Computed values

gaseous SbMe2(OiPr) (name: isopropoxodimethylantimony) was studied in binary-encounter-Bethe (BEB) theory on G0W0 levels//ωB97X-D3(BJ) (remark: not checked against measurements), where its Maxwellian electron-impact ionization rate coefficient at T_e = 2 eV equals 6.5e-16 m³/s, its Maxwellian electron-impact ionization rate coefficient at T_e = 3 eV equals 4.9e-15 m³/s, its Maxwellian electron-impact ionization rate coefficient at T_e = 5 eV equals 3.1e-14 m³/s and its Maxwellian electron-impact ionization rate coefficient at T_e = 10 eV equals 1.6e-13 m³/s.
gaseous TiH2Cl (name: chlorodihydridotitanium) was studied in binary-encounter-Bethe (BEB) theory on Hartree-Fock orbitals with an ωB97M-V threshold (remark: not checked against measurements), where its Maxwellian electron-impact ionization rate coefficient at T_e = 2 eV equals 2.1e-16 m³/s, its Maxwellian electron-impact ionization rate coefficient at T_e = 3 eV equals 1.8e-15 m³/s, its Maxwellian electron-impact ionization rate coefficient at T_e = 5 eV equals 1.2e-14 m³/s and its Maxwellian electron-impact ionization rate coefficient at T_e = 10 eV equals 5.8e-14 m³/s.
Within binary-encounter-Bethe (BEB) theory on Hartree-Fock orbitals with an ωB97M-V threshold, gaseous InCl3(NMe3) (name: trichloro(trimethylamine)indium) (remark: not checked against measurements) is found to have a Maxwellian electron-impact ionization rate coefficient at T_e = 2 eV of 3.2e-16 m³/s and a Maxwellian electron-impact ionization rate coefficient at T_e = 3 eV of 3.3e-15 m³/s.
Within binary-encounter-Bethe (BEB) theory on G0W0 levels//ωB97X-D3(BJ), gaseous Cr(CO)5(PH3) (name: pentacarbonyl(phosphine)chromium) (remark: not checked against measurements) is found to have a Maxwellian electron-impact ionization rate coefficient at T_e = 2 eV of 8.1e-16 m³/s, a Maxwellian electron-impact ionization rate coefficient at T_e = 3 eV of 5e-15 m³/s, a Maxwellian electron-impact ionization rate coefficient at T_e = 5 eV of 2.9e-14 m³/s and a Maxwellian electron-impact ionization rate coefficient at T_e = 10 eV of 1.5e-13 m³/s.
Within binary-encounter-Bethe (BEB) theory on G0W0 levels//ωB97X-D3(BJ), gaseous ZnH(SiMe3) (name: hydrido(trimethylsilyl)zinc) (remark: not checked against measurements) is found to have a Maxwellian electron-impact ionization rate coefficient at T_e = 2 eV of 5.9e-16 m³/s, a Maxwellian electron-impact ionization rate coefficient at T_e = 3 eV of 4.3e-15 m³/s, a Maxwellian electron-impact ionization rate coefficient at T_e = 5 eV of 2.6e-14 m³/s and a Maxwellian electron-impact ionization rate coefficient at T_e = 10 eV of 1.3e-13 m³/s.
gaseous InMe2(CH2SiMe3) (name: dimethyl(trimethylsilylmethyl)indium) was studied in binary-encounter-Bethe (BEB) theory on G0W0 levels//ωB97X-D3(BJ) (remark: not checked against measurements), where its Maxwellian electron-impact ionization rate coefficient at T_e = 2 eV equals 8.1e-16 m³/s, its Maxwellian electron-impact ionization rate coefficient at T_e = 3 eV equals 6.3e-15 m³/s, its Maxwellian electron-impact ionization rate coefficient at T_e = 5 eV equals 4e-14 m³/s and its Maxwellian electron-impact ionization rate coefficient at T_e = 10 eV equals 2e-13 m³/s.
Within binary-encounter-Bethe (BEB) theory on G0W0 levels//ωB97X-D3(BJ), gaseous SO2F (name: fluorodioxosulfur) (remark: not checked against measurements) is found to have a Maxwellian electron-impact ionization rate coefficient at T_e = 2 eV of 3.1e-17 m³/s, a Maxwellian electron-impact ionization rate coefficient at T_e = 3 eV of 4.2e-16 m³/s, a Maxwellian electron-impact ionization rate coefficient at T_e = 5 eV of 4.2e-15 m³/s and a Maxwellian electron-impact ionization rate coefficient at T_e = 10 eV of 3e-14 m³/s.
Within binary-encounter-Bethe (BEB) theory on Hartree-Fock orbitals with an ωB97M-V threshold, gaseous CuO2 (name: copper dioxide) (remark: not checked against measurements; its ionization threshold is unsure; a ground state's spin is unsure) is found to have a Maxwellian electron-impact ionization rate coefficient at T_e = 2 eV of 4.6e-17 m³/s, a Maxwellian electron-impact ionization rate coefficient at T_e = 3 eV of 4.9e-16 m³/s and a Maxwellian electron-impact ionization rate coefficient at T_e = 5 eV of 4.1e-15 m³/s.